formula & space group & case & functional & remark & result \\
\hline
Si(100)-2×1 saturated with one NH2 and one H per dimer (NH2 groups aligned on one side of the row) & - & band of the Si-N stretch of NH bonded to Hf and Si (one mode per cell) at the reacting site after the step N-H* + HfCl4 → N-HfCl3* + HCl, in-plane cell area of 1.2 nm² & rev-vdW-DF2 & the product may have lower forms & band position (harmonic approximation) 805 cm-1 \\
4H-carborundum & P6_3mc & point defect N_i, 4H polytype, charge +1, C1 but nearly Cs symmetry, local vibrational mode: the 3rd highest of 3, in a phonon gap & r²SCAN & its lab check passed, but had no case like this & harmonic wavenumber ν̃ 646 cm-1 \\
pristine Ru(0001) & - & band of the antisymmetric Mo-F stretch of F bonded to Mo and Ru (one mode per cell) at the reacting site after the step MoF6 → MoF5* + F*, in-plane cell area of 1.0 nm² & PBEsol & such values missed their lab check in r2SCAN+rVV10; the product may have lower forms & band position (harmonic approximation) 456 cm-1 \\
gaseous SbOBr & - & name: bromooxoantimony & ωB97X-D3(BJ) & - & harmonic wavenumber of normal mode 1 of 3 in order of increasing frequency 182 cm-1; harmonic wavenumber of normal mode 2 of 3 in order of increasing frequency 270 cm-1; harmonic wavenumber of normal mode 3 of 3 in order of increasing frequency 931 cm-1 \\
α-Al2O3 & R-3c & Y on Al's site next to interstitial H, charge +1, C1 symmetry, local vibrational mode: the 3rd highest of 3, a bend or wag of H across its bond to O & r²SCAN & its lab check passed, but had no case like this; may lie within the host's longitudinal optical band & harmonic wavenumber ν̃ 912 cm-1 \\
OH-terminated amorphous SiO2 (4.1 OH nm⁻²) & - & band of the bend of OH bonded to Si (mixed with the Si-O stretch of OH bonded to Si; motion of the slab's own bonds; one mode per cell) at the reacting site after the step O-H* + SiCl4 → O-SiCl3* + HCl, in-plane cell area of 1.5 nm² & PBEsol & such values missed their lab check in r2SCAN+rVV10; one small patch, and a learned potential made the glass; the product may have lower forms; less sure, as it couples to atoms that were held & band position (harmonic approximation) 934 cm-1 \\
monoclinic HfO2 & P21/c & interstitial H next to interstitial H, charge 0, C1 symmetry, local vibrational mode: the highest of 4, mainly a stretch of H-H & HSE06 at r2SCAN's lattice & - & harmonic wavenumber ν̃ 4306 cm-1 \\
gallium mononitride & - & (Li_Ga–Ge_Ga) defect complex, charge -1, Cs symmetry, local vibrational mode: the highest of 8, mostly of atoms other than the defect's Li & PBEsol at r2SCAN's lattice & may lie within the host's longitudinal optical band & harmonic wavenumber ν̃ 753 cm-1 \\
Ge(100)-(2×1), with one H on each dimer atom & - & band of the symmetric C-H stretch of CH3 bonded to N (6 modes per cell) at the reacting site after the step Ge-H* + Hf(NMe2)4 → Ge-Hf(NMe2)3* + HNMe2, 1.3 nm² cell & r2SCAN+rVV10 & the product may have lower forms & intensity-weighted band centre (harmonic) 2940 cm-1; anharmonic frequency (Morse estimate) 2810 cm-1; harmonic band position after H → D exchange 2110 cm-1 \\
gallium monoarsenide & - & (H_i–C_As) defect complex, charge 0, C3v symmetry, local vibrational mode: the 2nd highest of 4, a bend or wag of H across its bond to C, 2-fold degenerate & PBEsol at r2SCAN's lattice & - & harmonic vibrational frequency (64-site supercell, single k-point) 763 cm-1 \\
clean AlAs(110) & - & band of the bend of AsH bonded to Al and C (the higher in wavenumber of 2 such; one mode per cell) at the reacting site after the step AsH2C(CH3)3(g) → AsHC(CH3)3* + H* (at two bonded surface atoms (bare Al and bare As)), 1.4 nm² cell & PBEsol & the product may have lower forms & band position (harmonic approximation) 692 cm-1 \\
(10-10) surface of AlN with one NH2 group bonded to each outermost aluminum and one hydrogen atom to each outermost nitrogen & - & band of the bend of NH bonded to Al and Mo (mixed with the antisymmetric Mo-O stretch of O bonded to Mo; one mode per cell) at the reacting site after the step N-H* + MoO2Cl2 → N-MoO2Cl* + HCl, in-plane cell area of 0.9 nm² & r2SCAN+rVV10 & the product may have lower forms & band position (harmonic approximation) 1020 cm-1 \\